At the r²SCAN level, tetragonal Ba$_{5}$Ga$_{3}$ in I4/mcm, #140 shows a states at the Fermi level of 0.99 per eV per atom. According to r²SCAN, VFeBeGa in F-43m has a states at the Fermi level of 0.098 per eV per atom.